{"compound": "CH3OH(ads) → CH2OH(ads) + H(ads) on Rh(211) at a CO precoverage of 9.4 nm⁻²", "system": "supercell area of 1.07 nm²", "method": "r²SCAN+rVV10//rev-vdW-DF2", "remark": "the same calculation in rev-vdW-DF2 missed its lab check on clean surfaces' barriers; the barrier may be far too high, as the path may not begin at the reactant's lowest pose; the slab's lower magnetic state isn't used", "activation barrier from the adsorbed reactant [eV]": 1.01, "reverse activation barrier from the separately adsorbed products [eV]": 0.41, "energy of the transition state less that on the clean surface, both relative to the gas [eV]": 0.60}